Simulation summary

r²SCAN+rVV10 predicts that the CuMg2InSe4 (110) surface (Cm) (terminated by Se over Mg, Se and In, from the bulk band edges) has an EA of 4.2 eV.